compound; symmetry; functional; mixing energy relative to Li3SbS4 and Li3SbSe4 in the I-42m structure [meV per atom]
Li3SbSe3S; Cm; vdW-DF3-opt2; 0.349